Calculated properties

orthorhombic Pd-Cu-Al-Sn compound Pd2Cu7Al2Sn in Imm2, No. 44 was studied in r2SCAN (remark: doubtful: it includes the strain energy of another functional's geometry), where its mixing energy relative to Pd2Cu7Sn3 and Pd2Cu7Al3 in the Imm2 structure equals 7.334 meV atom⁻¹.
Within HSE06, Pd2Cu7AlSn2 in Imm2 (remark: doubtful: it includes the strain energy of another functional's geometry) is found to have a mixing energy relative to Pd2Cu7Sn3 and Pd2Cu7Al3 in the Imm2 structure of 6.032 meV atom⁻¹.